DFT results

Crystal; Symmetry; System; Method; Configurational energy relative to the ordered R-3m structure containing 33% unlike pairs [meV atom⁻¹]
InSbSeTe2; R-3m, no. 166; R-3m chemical order, 0% hetero-pairs; rev-vdW-DF2; 1.469